crystal & symmetry & theory & result \\
\hline
Y2Fe2RhIr2B4 & Fmmm & DFT (r2SCAN) & average QTAIM charge of Y 1.75 e; average QTAIM charge of Fe 0.23 e; average QTAIM charge of Rh -0.89 e; average QTAIM charge of Ir -1.06 e; average QTAIM charge of B -0.24 e \\
triclinic MgCo$_3$O(PO$_4$)$_3$ & No. 2 & r2SCAN+U & average QTAIM charge of Mg 1.80 e; average QTAIM charge of Co 1.77 e; average QTAIM charge of P 3.88 e; average QTAIM charge of O -1.44 e \\
tetragonal La$_2$Pt$_4$GeSb$_3$ & No. 115 & DFT (r2SCAN) & average QTAIM charge of La 1.64 e; average QTAIM charge of Pt -1.11 e; average QTAIM charge of Ge 0.21 e; average QTAIM charge of Sb 0.32 e \\
Cu3Co9O16 & C222 & r2SCAN+U & average QTAIM charge of Cu 1.22 e; average QTAIM charge of Co 1.50 e; average QTAIM charge of O -1.07 e \\
SmPdTl & P-62m & DFT (r2SCAN) & average QTAIM charge of Sm 1.53 e; average QTAIM charge of Pd -1.05 e; average QTAIM charge of Tl -0.48 e \\
(N2H6)2(N2H5)2(P6O18) & P-1 & r2SCAN+rVV10 & average QTAIM charge of P 3.86 e; average QTAIM charge of O -1.56 e; average QTAIM charge of N -0.83 e; average QTAIM charge of H 0.52 e \\
orthorhombic V$_4$P$_2$N & No. 55 & DFT (r2SCAN) & average QTAIM charge of V 1.11 e; average QTAIM charge of P -1.35 e; average QTAIM charge of N -1.76 e \\
orthorhombic EuGa$_2$Se$_2$S$_2$ & No. 66 & r2SCAN+rVV10 & average QTAIM charge of Eu 1.52 e; average QTAIM charge of Ga 1.19 e; average QTAIM charge of Se -0.91 e; average QTAIM charge of S -1.04 e \\